Compound & Space group & System & expt. & Method & Remark & Result \\
\hline
cubic perovskite HgCsF$_3$ & - & +1.2% equibiaxial strain in (001) & - & DFT-PBE & - & energy relative to the unstrained cell 1.679 meV/atom; mean in-plane stress, positive in tension 0.965 GPa \\
Zn$_3$CdMg$_2$O$_6$ & P3m1 & +1.2% equibiaxial strain in (11$\bar{2}$0) & - & DFT-PBEsol & - & strain normal to the (11-20) plane -0.947 % \\
MnCoTe2S2 & Pm & - & - & DFT-PBE & - & shortest distance from S to its first shell of neighbours 2.275 Å; longest distance from S to its first shell of neighbours 2.787 Å \\
ZrHfN$_2$ & P$\bar{6}$m2 & -3.6% biaxial strain parallel to (0001), zero out-of-plane strain & - & DFT-PBEsol & - & mean distance to the nearest neighbour 2.204 Å; shortest distance from Hf to its first shell of neighbours 2.198 Å; longest distance from Hf to its first shell of neighbours 2.198 Å \\
Si & - & - & band gap 1.09 eV (cubic, 300 K) & GW (G0W0 from PBE) & - & calculated band gap 1.14 eV \\
CoFe$_2$Mn & Pmmm & - & - & DFT-PBE & doubtful & magnetic moment 0.64 μB per atom \\
L12 Cu$_3$Fe & Pm$\bar{3}$m & - & - & MACE-MPA-0 (machine-learned potential) & not the ground state & bulk modulus 133 GPa \\
PdNi$_5$ & P$\bar{3}$m1 & - & - & EAM (force field) & - & lowest optical phonon at the zone centre (negative if imaginary) 28.87 cm⁻¹ \\